| compound | space group | system | functional | remark | result |
|---|---|---|---|---|---|
| CSi7 | #38 | uniaxial [010] strain of +0.5% | PET-OMat-S (machine-learned potential) | - | strain energy 0.264 meV atom⁻¹; tension-positive uniaxial stress 0.965 GPa |
| delta-TiN | - | uniaxial [111] strain of -1.2% | SevenNet-0 (machine-learned potential) | - | strain energy 1.102 meV atom⁻¹; tension-positive uniaxial stress -3.037 GPa |
| VW2CN2 | #8 | -3% biaxial strain parallel to (010) | PET-MAD-S 1.6 (machine-learned potential) | - | strain energy 37.85 meV atom⁻¹; average of the two in-plane principal stresses (tension taken as positive) -21.83 GPa |
| Cd4SSeTe2 | #160 | +4.5% biaxial strain parallel to (0001) | PET-OMat-S+D3(BJ) (machine-learned potential) | - | strain energy 27.26 meV atom⁻¹; average of the two in-plane principal stresses (tension taken as positive) 3.023 GPa |
| tetragonal CaTiO3 perovskite | - | uniaxial [110] strain of -1% | rigid-ion Morse (force field) | - | strain energy 0.783 meV atom⁻¹; tension-positive uniaxial stress -2.235 GPa |
| ZrTi2N3 | #139 | +1% biaxial strain parallel to (001) | PET-MAD-S 1.6 (machine-learned potential) | - | strain energy 3.700 meV atom⁻¹; average of the two in-plane principal stresses (tension taken as positive) 5.481 GPa |
| Pb2HfTiO6 | #87 | biaxially strained by +1.6% in the (001) plane, cell otherwise fixed | PET-MAD-S 1.6+D3(BJ) (machine-learned potential) | - | strain energy 7.830 meV atom⁻¹; average of the two in-plane principal stresses (tension taken as positive) 5.857 GPa |
| quartz (SiO2) | #154 | +1.6% biaxial strain parallel to (0001) | LDA | - | strain energy 1.287 meV atom⁻¹; average of the two in-plane principal stresses (tension taken as positive) 1.282 GPa |
| PbCdSSe | P63mc | -0.75% uniaxial strain along [0001] | PET-OMat-S (machine-learned potential) | - | strain energy 0.300 meV atom⁻¹; tension-positive uniaxial stress -0.421 GPa |
| Ge3Si7 | #160 | +3% biaxial strain parallel to (0001) | GGA-PBE | - | strain energy 21.64 meV atom⁻¹; average of the two in-plane principal stresses (tension taken as positive) 5.200 GPa |
| AgIn | #187 | +1.5% biaxial strain parallel to (0001) | GGA-PBEsol | doubtful | strain energy 3.323 meV atom⁻¹ |
| Cu2SeSO8 | Amm2 | -2% biaxial strain in the (001) plane | PET-OMat-S+D3(BJ) (machine-learned potential) | - | strain energy 4.246 meV atom⁻¹; average of the two in-plane principal stresses (tension taken as positive) -3.050 GPa |
| GeSi5N8 | Pm | +3% biaxial strain in the (010) plane, other dimensions held | GGA-PBEsol | - | strain energy 32.97 meV atom⁻¹; average of the two in-plane principal stresses (tension taken as positive) 15.49 GPa |
| Cs3BrI2 | C2/m | +1% biaxial strain in the (010) plane | SevenNet-l3i5+D3(BJ) (machine-learned potential) | - | strain energy 0.602 meV atom⁻¹; average of the two in-plane principal stresses (tension taken as positive) 0.206 GPa |
| Mn6InGaC2 | #123 | +3% biaxial strain parallel to (001) | MACE-MPA-0 (machine-learned potential) | - | strain energy 19.00 meV atom⁻¹; average of the two in-plane principal stresses (tension taken as positive) 7.852 GPa |
| Sn2GeSiO8 | #35 | biaxially strained by +3% in the (010) plane, cell otherwise fixed | MACE-MPA-0 (machine-learned potential) | - | strain energy 30.36 meV atom⁻¹; average of the two in-plane principal stresses (tension taken as positive) 14.07 GPa |